Calculated properties

When a surface Pt atom (bonded to 9 Pt, and to C of the adsorbate; 0.1 Å above the adsorbate-free surface's top heavy atom) beside the adsorbed product of the step OMe* → H2C=O* + H* (earlier: OMe is adsorbed alone) on bare Pt(111) surface (adsorption density 0.94 nm⁻²) is calculated with RPBE ΔSCF on r2SCAN+rVV10 geometries (remark: the program warned about the relaxation's electronic state; the product may have lower forms), the BE(Pt 4f7/2) relative to the Fermi edge with single-line experimental calibration is 71.38 eV and the ΔE_B(Pt 4f7/2) relative to the substrate line is 0.32 eV.